First-principles data

According to optB88-vdW, CdMg<sub>2</sub>TeSe<sub>2</sub> [P2<sub>1</sub>] has an excess enthalpy over a mechanical mixture of Cmc21 Mg<sub>2</sub>CdTe<sub>3</sub> and Cmc21 Mg<sub>2</sub>CdSe<sub>3</sub> of 11.88 meV/atom.